First-principles data

Within transition-state theory on optB88-vdW//r2SCAN+rVV10, the reaction O-H* + MoCl5 → O-MoCl4* + HCl at a full inhibitor layer of benzotriazole (bound by benzotriazole + OH* → C6H4N3* + H2O; 2.1 per nm²), less one molecule per cell, on amorphous SiO2 with 4.1 OH per 100 Å² of surface (in-plane cell area 1.45 nm², pressure of the gas 10 Pa) (remark: not checked against measurements; one patch of a glass that a learned potential made; the reference layer relaxed to a lower form; the slab has a lower form; with estimated vibrations) is found to have a base-10 logarithm of the per-site net rate in s⁻¹ at 250 °C, assuming no competing reactions of 2.3, a base-10 logarithm of the per-site net rate in s⁻¹ at 400 °C, assuming no competing reactions of 1.5 and a base-10 logarithm of the per-site net rate in s⁻¹ at 550 °C, assuming no competing reactions of 1.1.

Within optB88-vdW//rev-vdW-DF2, Cl adatom on Al-terminated RuAl(100) (remark: the same calculation in rev-vdW-DF2 missed its lab check) is found to have an E_ads (negative if bound) of -4.24 eV and a formation energy with HCl(g) and H2(g) as reference states of -2.04 eV.

The band of the bend of OH bonded to two Hf (the 3rd highest in wavenumber of 3 such; one mode per cell) at the reacting site after the step OH* + EtSH → SEt* + H2O on hydroxylated monoclinic HfO2(-111) with terminal and bridging OH densities of 2.3 and 2.3 nm⁻² respectively (supercell cross-section 1.3 nm²) was studied in r2SCAN+rVV10 (remark: such values missed their lab check in r2SCAN+rVV10; the product may have lower forms), where its harmonic vibrational wavenumber ν̃ equals 789 cm-1 and its harmonic frequency with H replaced by D equals 586 cm-1.

the dissociation of BN(C(CH3)(NCH3))(CH3)* into Me-amd* and B* on the Rh(111) surface (Me-amd: N,N'-dimethylacetamidinate) was studied in harmonic transition-state theory on optB88-vdW//rev-vdW-DF2 (remark: the same calculation in rev-vdW-DF2 missed its lab check on barriers), where its decadic logarithm of the forward rate coefficient in s⁻¹ at 200 °C equals -2.5, its decadic logarithm of the forward rate coefficient in s⁻¹ at 300 °C equals 0.1, its decadic logarithm of the forward rate coefficient in s⁻¹ at 400 °C equals 2.0 and its log10 of the reverse rate constant in s⁻¹ at 300 °C, per site at unit coverages equals 8.4.

As diffusing interstitially in cubic Y2O3 (space group Ia-3) (path: the lowest for long-range travel, charge -1) was studied in DFT (PBEsol) (remark: a rival form or path lies close; not checked against measurements), where its lowest principal component of the activation elastic dipole tensor, transition state minus the orientation average of the ground state (positive if the crystal expands) equals -9.1 eV, its middle eigenvalue of ΔP = P_saddle − ⟨P_ground state⟩, with ⟨ ⟩ the average over orientations (positive for lattice expansion) equals -1.9 eV and its largest principal value of the saddle-point elastic dipole tensor relative to the orientationally averaged ground-state dipole tensor (positive for lattice expansion) equals 7.0 eV.

Within r2SCAN+rVV10, the reaction Si-CH3 + H2O → Si-OH + CH4 of one molecule with one Si-CH3 bond in Si40C44H60 model of a-SiC:H at 42 at% H (3 typical bonds, averaged) (remark: this method missed its lab check on reaction energies; the glass is a bond-switching model) is found to have a reaction energy (relative to the gas-phase molecule and pristine glass, by-product in the gas phase, negative if exothermic) of -1.30 eV.

Within PBE0-D3(BJ)//ωB97X-D3(BJ), gaseous Ru(PH3) (name: (phosphine)ruthenium) (remark: the singlet is spin-contaminated, so the true gap is probably about twice this; a species has a lower, rearranged form) is found to have a ΔE_elec(singlet − triplet) of 0.18 eV.

Within LAK on r2SCAN geometries, an O atom (bonded to 1 In, 2 Ga and 1 Zn; 4.00 Å from the defect) at interstitial H (charge -1; as a hydroxyl; nearest metals Zn at 2.2 Å, In at 2.6 Å, Ga at 2.6 Å, In at 2.7 Å and In at 2.8 Å) in amorphous InGaZnO4 (cooled at 3 K/ps) (remark: such values missed their lab check; a learned potential made the glass; metals trap two of the electrons, and in HSE06 such forms are almost never as stable as charge +1; includes a lasting rearrangement of the glass) is found to have a nuclear quadrupole coupling constant C_Q of ¹⁷O of -2.04 MHz.

Within RPBE//rev-vdW-DF2, acac adsorbed on Al-terminated θ-CuAl2(001) precovered with 10.9 O per nm² (1.83 nm² cell, acac: acetylacetonate) (remark: the same calculation in rev-vdW-DF2 missed its lab check on clean surfaces; the surface itself rearranges; the layer rearranges into a higher form than its reference, and a lower one may exist; an adsorbed state may be short-lived; the layer has a lower arrangement that the search missed; the clean surface's cell may differ in width) is found to have a shift in adsorption energy vs. the clean surface (positive if weaker) of 0.17 eV.

A Zn atom (bonded to 4 O; 2.53 Å from the defect) at interstitial H (charge -1; as a hydroxyl; nearest metals Zn at 2.3 Å, Zn at 2.5 Å, Zn at 2.6 Å, In at 2.7 Å and Zn at 3.0 Å) in amorphous ternary oxide containing indium and zinc in a mole ratio of 1 to 3 was studied in LAK on r2SCAN geometries (remark: such values missed their lab check; a learned potential made the glass; it may ionize in a larger cell; metals trap two of the electrons, and in HSE06 such forms are almost never as stable as charge +1), where its zinc-67 quadrupolar coupling C_Q equals 21.4 MHz.

The reaction N-H* + MoO2Cl2 → N-MoO2Cl* + HCl at a full inhibitor layer of butanoic acid (bound by nPrCOOH + NH2* → C4H7O2* + NH3; 4.3 per nm²) on a-Si3N4 with 4.3 NH2/nm² and 4.3 NH/nm² (in-plane cell area 1.16 nm², pressure of the gas 10 Pa) was studied in transition-state theory on r2SCAN+rVV10 (remark: not checked against measurements; its edge-sharing tetrahedra may be unusually reactive; one patch of a glass that a learned potential made; the slab has a lower form; with estimated vibrations), where its kB T² d ln k/dT for the reaction from the adsorbed state at 400 °C equals 1.50 eV, its base-10 logarithm of the Arrhenius A factor for reaction from the adsorbed precursor state in s⁻¹ at 400 °C equals 13.2, its log10 of the forward rate constant from the adsorbed state (s⁻¹) at 400 °C equals 2.0, its decadic logarithm of the reverse reaction rate constant, k in s⁻¹, at 400 °C equals 7.6, its Arrhenius activation energy for desorption of the gaseous product at 400 °C equals 0.49 eV and its log10 of the pre-exponential of the product desorption step in s⁻¹ at 400 °C equals 15.3.

C in place of N at the 180° domain wall on (21-30) in wurtzite AlN (an IDB* with a kink every 2½ cells, whose step moves those kinks, charge -1, one defect per 82 Å² of wall) was studied in PBEsol on r2SCAN+rVV10 geometries (remark: not checked against measurements; uncorrected for its images' field, which can attract the wall), where its energy barrier for the domain wall to step through the defect in the easier direction equals 0.793 eV, its domain-wall step barrier through the defect, harder direction equals 0.793 eV, its overall migration barrier of the domain wall past the defect in the easier direction equals 1.004 eV and its highest overall energy barrier for domain-wall motion past the defect in the harder direction equals 1.012 eV.

Within RPBE//r2SCAN+rVV10, a neutral Sn atom on C's site in H-covered diamond(111) (0.88 nm² cell) (remark: r2SCAN+rVV10 missed its lab check; includes a rearrangement of the surface) is found to have a segregation energy from the eighth atomic layer to the top atomic layer (negative if favourable) of -6.74 eV, a segregation energy from the eighth atomic layer to the second atomic layer (negative if favourable) of -4.14 eV, a segregation energy from the eighth atomic layer to the third atomic layer (negative if favourable) of -1.77 eV and a segregation energy from the eighth atomic layer to the fourth atomic layer (negative if favourable) of -0.35 eV.

the reaction of aqueous HF with GeH(SiH3)2-H (a cluster model of SiGe) that breaks the Ge-H bond (reactants plus 3 explicit H2O, etchant conc. 1 M, direct non-adduct route) was studied in ωB97M-V/SMD//B3LYP-D4 (remark: this method missed its lab check), where its ΔGRC relative to isolated reactants (T = 25 °C) equals 30.4 kJ/mol, its ΔG‡ vs. separated reactants (Ge–F formation, Ge–H cleavage, 4 H transfers, 25 °C) equals 147.0 kJ/mol and its ΔGPC relative to isolated reactants (T = 25 °C) equals 17.0 kJ/mol.

CH3C(CH3)OH* → CH3C(CH3)O* + H* on Cu(111) was studied in RPBE//rev-vdW-DF2 (remark: not checked against measurements), where its reaction energy with each species adsorbed separately equals -0.88 eV.

SiH2Cl2* on NiSi(010) (Ni/Si termination, cell with b < a < c) was studied in rev-vdW-DF2 (remark: this method missed its lab check), where its E_ads (negative if bound) equals -0.96 eV and its formation energy w.r.t. HCl(g) + SiH4(g) + H2(g) equals -2.55 eV.